Computed values

We ran HSE06 on the (100) surface of Pb5SSe3Te (space group I4mm) (6.5 Å film) and found that its E_surf is 0.38 J/m^2.
When a (001)-oriented surface of CaCoF₄ (space group I4₁/a) (10.9-Å-thick slab) is calculated with r2SCAN, the E_surf is 0.65 J/m^2.
When a (001)-oriented surface of K2NiF4-type dicalcium silicate (5.8-Å-thick slab) is calculated with r2SCAN, the E_surf is 0.90 J/m^2.
We ran rMS-RPBEl on a (110)-oriented surface of CaYAuAg (space group F-43m) (7.6-Å-thick slab) (remark: doubtful: it includes the strain energy of another functional's geometry) and found that its E_surf is 0.78 J/m^2.
We ran mBEEF on a (100)-oriented surface of GdCr₂Si₂ (space group I4/mmm) (5.7-Å-thick slab) (remark: doubtful: it includes the strain energy of another functional's geometry) and found that its E_surf is 1.34 J/m^2.
When a (010)-oriented surface of TiAl₅ (space group C2/m) (12.8-Å-thick slab) is calculated with MACE-MPA-0 (machine-learned potential), the E_surf is 1.00 J/m^2.
When a (10-10)-oriented surface of Ti₆PtGe₂ (space group P-62m) (18.6-Å-thick slab) is calculated with r2SCAN+SOC (remark: doubtful: it includes the strain energy of another functional's geometry), the E_surf is 2.22 J/m^2.
We ran PBEsol on a (001)-oriented surface of Ba₂GaSe (space group Cmcm) (6.8-Å-thick slab) and found that its E_surf is 0.61 J/m^2.
When a (010)-oriented surface of CoNiSi₂ (space group Pmc2₁) (17.3-Å-thick slab) is calculated with MACE-MPA-0 (machine-learned potential), the E_surf is 2.96 J/m^2.
We ran r2SCAN+rVV10 on the (10-10) surface of rhombohedral Ni3Se2 (space group R32) (8.6 Å film) and found that its E_surf is 1.20 J/m^2.
When a (100)-oriented surface of Ag₈Al (space group I4/mmm) (4.3-Å-thick slab) is calculated with AM05 (remark: doubtful: it includes the strain energy of another functional's geometry), the E_surf is 1.29 J/m^2.
We ran HSE12s on the (100) surface of V7Co (space group I4/mmm) (10.3 Å film) (remark: doubtful: it includes the strain energy of another functional's geometry) and found that its E_surf is 2.96 J/m^2.
When a (101)-oriented surface of Y₅NiAu₄ (space group P4/mmm) (3.4-Å-thick slab) is calculated with r2SCAN+rVV10, the E_surf is 1.49 J/m^2.
When the (11-20) surface of YHfN2 (space group R-3m) (4.9 Å film) is calculated with r2SCAN, the E_surf is 2.82 J/m^2.
When a (001)-oriented surface of Ca₂BiF (space group P2₁/c) (3.4-Å-thick slab) is calculated with r2SCAN, the E_surf is 0.48 J/m^2.
We ran HSE12s on a (010)-oriented surface of Ta₅Ru₆Pt (space group Immm) (10.2-Å-thick slab) (remark: doubtful: it includes the strain energy of another functional's geometry) and found that its E_surf is 2.64 J/m^2.
We ran HSE06 on the (101) surface of Ba3Ni2O6 (space group I4/mmm) (11.4 Å film) (remark: doubtful: it includes the strain energy of another functional's geometry) and found that its E_surf is 0.43 J/m^2.
When the (100) surface of U2Co2Sn (space group P4/mbm) (3.6 Å film) is calculated with optPBE-vdW, the E_surf is 1.72 J/m^2.
When a (11-20)-oriented surface of LaAuAs (space group P3m1) (8.8-Å-thick slab) is calculated with PET-OMAD-S (machine-learned potential), the E_surf is 0.75 J/m^2.
When a (100)-oriented surface of Ba₂CaS₃ (space group Immm) (4.3-Å-thick slab) is calculated with PET-MAD-S 1.6 (machine-learned potential), the E_surf is 0.58 J/m^2.
We ran HISS+SOC on a (110)-oriented surface of NbWMo (space group C2/m) (7.8-Å-thick slab) (remark: doubtful: it includes the strain energy of another functional's geometry) and found that its E_surf is 3.71 J/m^2.
When a (100)-oriented surface of ordered W₀.₅Mo₀.₅ (space group P4/nmm) (6.7-Å-thick slab) is calculated with MACE-MPA-0 (machine-learned potential), the E_surf is 3.03 J/m^2.
When a (001)-oriented surface of MgLa₂ (space group Cmcm) (11.4-Å-thick slab) is calculated with vdW-DF (remark: doubtful: it includes the strain energy of another functional's geometry), the E_surf is 0.84 J/m^2.
We ran HSE06 on a (11-20)-oriented surface of ordered In₀.₂₅Al₀.₇₅P₀.₂₅As₀.₇₅ (space group P3m1) (10.1-Å-thick slab) and found that its E_surf is 0.62 J/m^2.